Calculated properties

According to r2SCAN+rVV10 with HSE06 band edges, BaSiO3(001) deposited on InGaN2(110) [wurtzite (10-10)] has an Ev(BaSiO3) - Ev(InGaN2) of -2.17 eV and an Ec(BaSiO3) - Ec(InGaN2) of 2.69 eV. According to r2SCAN+rVV10 with HSE06 band edges, Pmmn CuTe(001) on P63/mmc BN(0001) (remark: this method failed a lab check: a barrier's change between two metals on one substrate) has an n-type Schottky barrier of 3.41 eV and a p-type Schottky barrier of 2.10 eV. According to r2SCAN+rVV10, Im-3m W(100) on I4/mmm WSi2(001), fit 2 has an interface separation energy of 6.12 J m-2, a shortest interatomic distance across the interface of 2.66 angstrom and a ΔΦ (W relative to WSi2) of -0.358 eV. At the r2SCAN+rVV10 with HSE06 band edges level, SrHfO3(001) deposited on Ba3Nb2O8(01-12) shows an Ev(SrHfO3) - Ev(Ba3Nb2O8) of 0.493 eV and an Ec(SrHfO3) - Ec(Ba3Nb2O8) of 0.0455 eV.